| formula | space group | system | theory | result |
|---|---|---|---|---|
| GeO8Si3 | P2 | - | revPBE | computed E_g^dir 4.361 eV |
| CuHf2Ni | Amm2 | -0.8% equibiaxial strain in (010) | WC | N(E) within ~0.2 eV of E_F 0.959 states/eV per atom; mean Fermi velocity ⟨v_F⟩ 2.255 10⁵ m/s; strain energy 1.391 meV/atom; mean biaxial stress (tension positive) -1.772 GPa |